DFT results

DFT (r2SCAN) run on Ge (space group No. 227), screw-oriented perfect dislocation, Burgers vector 1/2⟨110⟩, line along ⟨110⟩, core structure: shuffle set, in the middle of a six-membered ring, dipole array with cores 19 Å apart (remark: not checked against measurements) finished: minimum relative change in atomic Voronoi volume at the dislocation core, relative to bulk = -1.6 %, maximum change in atomic Voronoi volume relative to bulk at the dislocation core = 1.5 %